DFT results

Q: What does vdW-DF2 give for orthorhombic Rb3AuBr2 in Immm?
A: The ΔH_f is -1.68 eV/atom.

Task: estimate the HISS result for tetragonal ScZr2MgN in P4/mmm (ε_biax = +2.4% in the (001) plane).
Answer: calculated band gap 0.00 eV

Task: estimate the PBEsol result for monoclinic Nb9Fe2Ru in C2/m (+2% (001) biaxial strain, out-of-plane dimension fixed).
Answer: lowest ω_opt(Γ) (< 0 if imaginary) 96.46 cm^-1

Q: What does RPA@PBEsol give for cubic Rh3Au in Pm-3m (remark: doubtful: it includes the strain energy of another functional's geometry)?
A: The ΔH_f is 0.21 eV/atom.

Q: What does LDA give for hexagonal Ti4InGeN2 in P-6m2?
A: The ΔH_f is -1.41 eV/atom.

Task: estimate the HSE06 result for orthorhombic ScGaAlN3 in Imm2.
Answer: calculated lowest direct band-gap energy E_dir 3.366 eV

Task: estimate the r2SCAN result for orthorhombic CaVO3 in Cmcm.
Answer: magnetic moment 0.20 μ_B/atom

Task: estimate the HSE06 result for orthorhombic AlB2N3 in Imm2 (+2% (010) biaxial strain, out-of-plane dimension fixed).
Answer: calculated lowest direct band-gap energy E_dir 4.915 eV